Computed values

an O vacancy near the interface of SiO2 on GaN(1-100), 0.7 Å into the amorphous SiO2 from interface 1, at a site bonded to 1 Ga + 1 Si by r2SCAN meta-GGA (remark: one site in one model; the same calculation in HSE06 missed its lab check) -> U_eff (q = +1) 0.91 eV
amorphous In-Ga oxide (In:Ga = 1:5), O atom (bonded to 3 Ga at 1.81 to 1.89 Å), defect-free, quenched sample 3 by r2SCAN meta-GGA (remark: such values missed their lab check; a learned potential made the glass) -> ¹⁷O quadrupole coupling constant (C_Q) 5.76 MHz, η (EFG) 0.08
corundum (Al2O3), Cr substituting for Al, charge +2, spin 1/2, about C1 symmetry, nucleus: O with 1 Cr at 1.82 Å and 3 Al at 1.92 to 2.07 Å, 1.82 Å from the atom with the most spin by r2SCAN on HSE06 geometries (remark: in a test radical the isotropic part was over 25% off the all-electron value) -> a_iso(¹⁷O) -3.21 MHz, axial component of the ¹⁷O hyperfine tensor, (A∥ − A_iso)/2 -11.2 MHz
InP, N substituting for P paired with Mg substituting for In, charge -1, atom: N with 1 Mg at 2.10 Å and 3 In at 2.23 Å, part of the defect by HSE06 ΔSCF on r2SCAN geometries (remark: such values missed their lab check; one k-point can split like atoms by about 0.3 eV) -> ΔE_B(N 1s) relative to N_P (q = 0) -0.58 eV
amorphous In2O3 (a-In2O3), O atom (bonded to 4 In at 2.09 to 2.26 Å), defect-free, quenched sample 7 by HSE06 on r2SCAN geometries (remark: such values missed their lab check; a learned potential made the glass) -> ¹⁷O quadrupole coupling constant (C_Q) 2.53 MHz
additional B atom in a-Ti35Al15N50, in one cell, at the most stable site, with nearby atoms N 1.52, Al 2.17, Ti 2.28, Ti 2.45, Ti 2.56, Ti 2.57, Ti 2.67 Å away, without zero-point energy by PBEsol on rescaled r2SCAN geometries (remark: not checked against measurements; a most stable site has a host atom moved to another place, and a lower one may have been missed; a learned potential made the glass) -> ΔE_sol per atom at the most stable site, referenced to α-B (rhombohedral) -0.12 eV
amorphous indium-gallium oxide (1:2 In:Ga), O atom (neighbours Ga at 1.85 Å (which has 4 O), In at 2.08 Å (5 O), In at 2.19 Å (6 O); 2.56 Å from the defect) at interstitial H (charge -1; as H on metal; nearest metals Ga at 1.5 Å, Ga at 2.8 Å, Ga at 3.0 Å, Ga at 3.3 Å and In at 3.4 Å) by LAK on r2SCAN geometries (remark: such values missed their lab check; a learned potential made the glass; usually not the lowest form at this charge) -> ¹⁷O quadrupole coupling constant (C_Q) 5.08 MHz, η (EFG) 0.68
regular Si–O bond near the a-SiO2/β-Ga2O3(-201) interface, 1.7 Å into the amorphous SiO2 from interface 1, total charge 0, reaction: Si-O + a free H atom → Si• + H-O by RPBE (remark: one path at one site in one model; the bonds that change differ from those named; an end point may not be fully relaxed; a higher saddle may be missing; more than one step, with one saddle converged; the path dips below its start; the reactants have a lower arrangement; not checked against measurements) -> forward activation energy 0.44 eV
amorphous gallium-zinc oxide (5:1 Ga:Zn), O atom (neighbours Ga at 1.86 Å (which has 4 O), Ga at 1.87 Å (4 O), Zn at 1.97 Å (4 O); 2.23 Å from the defect) at an O vacancy (charge +2; the missing O was bonded to 2 Ga and 1 Zn; nearest metals Ga at 2.0 Å, Zn at 2.4 Å, Ga at 2.9 Å, Ga at 3.0 Å and Ga at 3.1 Å), 1 eV broadening, energy scale calibrated to ZnO's measured peak by r2SCAN with a full core hole (remark: not checked against measurements; a learned potential made the glass; includes a lasting rearrangement of the glass) -> O K-edge σ_abs at peak 1 of 2 1.43 Mb, O K-edge absorption cross section at the 2nd of 2 peaks 1.03 Mb
CH3C(CH2)CH2 adsorbed on RuAl(110) exposing both Al and Ru atoms by RPBE//rev-vdW-DF2 (remark: the same calculation in rev-vdW-DF2 missed its lab check) -> reaction energy of formation from gaseous CH4 and gaseous H2 3.68 eV
saddle point for the gas-phase W(CH3)6 + HCl → W(CH3)5Cl + CH4 protonolysis reaction, singlet path by ωB97X-D3(BJ) -> distance between the W and C atoms of the bond being broken 2.31 Å, Mayer bond order of the scissile tungsten–carbon bond 0.82, distance between the H and Cl atoms of the bond being broken 1.39 Å, Mayer bond order of the scissile hydrogen–chlorine bond 0.69, incipient W–Cl bond distance 2.84 Å, MBO of the forming W–Cl bond 0.39
m-HfO2, Re substituting for Hf, in the growth that favours it most, with chemical potentials relative to the elements of 0 eV for Re and -6.48 eV for Hf by r2SCAN with HSE06 band edges (remark: an unsure finite-size correction; not checked against measurements) -> defect formation energy at the valence band maximum (q = -5) 25.28 eV
β-Si3N4(0001) with surface densities of 6.0 nm⁻² for NH2 and 6.0 nm⁻² for NH, band of the scissor of NH2 bonded to Si (3 modes per cell) at the reacting site before the step N-H* + RuCp2 → N-Ru(C5H5)* + CpH, 1.5 nm² cell by DFT (PBEsol) (remark: such values missed their lab check in r2SCAN+rVV10) -> intensity-weighted centroid of the harmonic frequencies 1442 cm-1
Ge(100)-2×1 with both atoms of every dimer capped by a single H, reaction Ge-H* + ZrCp(NMe2)3 → Ge-Zr(C5H5)(NMe2)2* + HNMe2 (ligand exchange on a hydrogen-ended surface), 1.28 nm² cell by ωB97M-V//r2SCAN+rVV10 (remark: not checked against measurements; a lower path may exist) -> E_a (relative to the adsorbed state) 0.44 eV, E_TS relative to separated reactants -0.36 eV, ΔE‡_rev (adsorbed products) 0.98 eV, E_a,overall incl. desorption (largest energy increase from any state to a later one) 0.61 eV
amorphous indium-gallium oxide (2:1 In:Ga), O atom (bonded to 2 In and 2 Ga; to 1 In and 2 Ga without the defect; 3.64 Å from the defect) at interstitial H (charge -1; as a hydroxyl; nearest metals Ga at 2.4 Å, In at 2.7 Å, In at 2.8 Å, Ga at 2.8 Å and In at 3.0 Å) by LAK on r2SCAN geometries (remark: such values missed their lab check; a learned potential made the glass; it may ionize in a larger cell; metals trap two of the electrons, and in HSE06 such forms are almost never as stable as charge +1) -> ¹⁷O quadrupole coupling constant (C_Q) 3.47 MHz
reconstructed a-SiO2 surface with F, one impact of a neutral 25 eV Xe atom, incident along the normal, on a line that passes 0.56 Å from F 1.4 Å below the top and 0.92 Å from Si 2.3 Å below the top, slab at 0 K by r2SCAN molecular dynamics (remark: not checked against measurements; the slab is thin for this impact; one trajectory, not a mean; a learned potential made the glass) -> angle between the outgoing direction of the reflected Xe and the surface normal 15 °, deflection angle of the reflected Xe from its incoming direction 165 °
O vacancy near the interface of SiO2 on Si-strained Si0.5Ge0.5(001), 0.9 Å into the Si0.5Ge0.5 from interface 1, total charge 0, reaction: Si-Si + H2O → Si-OH + H-Si by r2SCAN+rVV10 + transition-state theory with a kT/h prefactor (remark: one path at one site in one model; the bonds that change differ from those named; the reactants have a lower arrangement; not checked against measurements) -> common logarithm of the forward rate coefficient in s⁻¹, with zero-point correction, at 125 °C 9.6, common logarithm of the forward rate coefficient in s⁻¹, with zero-point correction, at 400 °C 11.2
InGaZnO4 (R3m) with Ge on 4% of the Zn sites (4.9×10²⁰ cm⁻³), crystal with Ga and Zn in separate layers, periodic array of neutral dopants, at the undoped r2SCAN lattice, no spin-orbit coupling by r2SCAN meta-GGA (remark: the same calculation in HSE06 missed its lab check) -> calculated ΔE_g (undoped host, same electron density, jellium background) -0.002 eV, absorption-edge blueshift for the pristine host with as many added electrons and a uniform compensating background 1.145 eV, m*_e,opt of the undoped host at matched carrier density with jellium compensation 0.413 m0, unscreened ħω_p (undoped host, same electron count, jellium background) 1.81 eV
*SiCl3CH3 → *SiCl2CH3 + *Cl on the Si/Ti-terminated Ti5Si3(0001) facet by harmonic transition-state theory on rev-vdW-DF2 (remark: this method missed its lab check on barriers; the program warned about an electronic state; no saddle was found on the path) -> log₁₀(k_−1/s⁻¹), reverse step, per site with θ = 1 for each reacting adsorbate, T = 300 °C -16.3, reactive sticking coefficient at 300 °C (log10) 0.0
amorphous Ga-Zn oxide (Ga:Zn = 1:2), Zn atom (bonded to 5 O at 1.97 to 2.17 Å), defect-free, quenched sample 3 by HSE06 on r2SCAN geometries (remark: such values missed their lab check; a learned potential made the glass) -> ⁶⁷Zn quadrupolar coupling constant C_Q 28.3 MHz
NbC (Fm-3m), vacancy-mediated migration of Pt, on Nb's site, paired with a vacancy of Nb by r2SCAN meta-GGA (remark: not checked against measurements; activation energies built on it missed their lab check) -> barrier to long-range 3D migration 3.94 eV, highest transition-state energy among the impurity hops, referenced to the ground-state impurity–vacancy complex 3.94 eV
interstitial hydrogen in amorphous indium gallium zinc oxide (In:Ga:Zn = 1:1:2), Fermi level at the conduction band minimum, against ½H2 by HSE06 (relaxed in HSE06) (remark: a learned potential made the glass; the activation energy is too high, to judge by measurements) -> std. dev. over samples of the combined lowest formation energy and long-range migration barrier, charge +1 0.09 eV
MgO(111) with a hydroxylated surface of 13.1 bridging OH/nm², etch step *Mg + *OH + HF(g) → *Mg-F + H2O(g) (HF turning OH into H2O), 0.91 nm² cell by rev-vdW-DF2//r2SCAN+rVV10 (remark: not checked against measurements; the saddle may be that of another motion) -> forward barrier from the adsorbed state 1.06 eV, TS energy relative to isolated reactants 0.22 eV, ΔE‡_rev (adsorbed products → TS) 1.71 eV
Ta (Im-3m), random substitution of tantalum by copper, 12.0 per 100 lattice sites, atoms at rest, averaged over directions by r2SCAN + Kubo-Greenwood on PBEsol geometries -> ρ_res 55.7 μΩ cm, ρ_res/c (c = defect concentration) 4.6 μΩ cm per % of sites
WC (P-6m2), vacancy-mediated migration of vanadium, on W's site, paired with a vacancy of W by RPBE on r2SCAN geometries (remark: not checked against measurements) -> solute–vacancy binding enthalpy at 0 K (positive when the pair is bound) 0.16 eV
[Ir(CH3N5)(OH)(H2O)4]2+ in water, octahedral, singlet, ligand bound by 1 ring N, protonated at ring N; ligand, in any protonation state: 5-aminotetrazolate by B3LYP-D4/C-PCM with 12 explicit outer waters (remark: a structure keeps a stray imaginary mode) -> mean length of the bonds between Ir and the ligand's endocyclic N 2.020 Å, Ir–O(H) bond length (avg.) 2.046 Å, d_avg(Ir–OH₂) 2.084 Å, number of H-bonds donated to outer-shell waters 9, n_HB accepted from outer-shell waters 5
Ag substituting for Al at the Σ3 (111)[1-10] symmetric tilt grain boundary in IrAl with the CsCl structure, substituting on the most open Al site, one solute atom per 0.62 nm² by r2SCAN meta-GGA (remark: not checked against measurements) -> solute binding energy relative to a substitutional site in bulk IrAl, negative if bound -0.52 eV
B4C (Cm), Mn in an interstitial position by DD-RSH-CAM (remark: a lower state may be missing; a charge may not be stable; this method missed its lab check) -> minimum stable charge state -2 e
chlorine-covered germanium (001) 2×1 surface, reaction Ge2H6(g) + Cl* → GeH3* + GeH3Cl(g) (exchange with a surface group; the two bonds swap partners) at a surface Sn atom next to Ge, 2.56 nm² cell by transition-state theory on rev-vdW-DF2//r2SCAN+rVV10 (remark: not checked against measurements; other bonds change too) -> base-10 logarithm of the per-site rate (s⁻¹, per free site) of barrier crossing from the gas at 1 Torr and 300 °C -8.3, base-10 logarithm of the per-site rate (s⁻¹, per free site) of barrier crossing from the gas at 1 Torr and 400 °C -6.7, base-10 logarithm of the per-site rate (s⁻¹, per free site) of barrier crossing from the gas at 1 Torr and 500 °C -5.4, lg(k/s⁻¹), adsorbed state → TS, at 300 °C 1.5, lg(k/s⁻¹), adsorbed state → TS, at 400 °C 3.4, lg(k/s⁻¹), adsorbed state → TS, at 500 °C 4.8
the reaction AlH2* + CuCl* → AlH2Cl* + Cu* on Al/Cu-terminated θ-CuAl2(101) by optB88-vdW//rev-vdW-DF2 (remark: this method puts whole depositions too far uphill) -> reaction energy with each species adsorbed separately -0.28 eV
adsorbed cyclo-CCH2CH2CHCCH2CHCH on the (100) surface of rhodium by rev-vdW-DF2 (remark: this method missed its lab check) -> reaction energy of formation from gaseous CH4 and gaseous H2 6.21 eV
amorphous Si2N2O terminated with 1.7 NH2, 3.4 OH and 3.4 NH per nm², O atom (in CO; bonded to C; accepting an H bond from N) of reacted CO (turned into CH2NO (with NH2 from the slab, on Si)), coverage 0.85 per nm² by HSE06 ΔSCF on r2SCAN+rVV10 geometries (remark: not checked against measurements; one small patch, and a learned potential made the glass; the surface is metastable, as it has a lower form; other products may be lower) -> O 1s binding energy shift relative to O bonded to C in gas-phase CO -6.42 eV